First-principles data

crystal; space group; method; percent change in lattice parameter a per 1% change in volume; percent change in lattice parameter b per 1% change in volume; % change in c per 1% change in cell volume
MgHf₂O₅; Cmcm, No. 63; r2SCAN; 0.28; 0.30; 0.42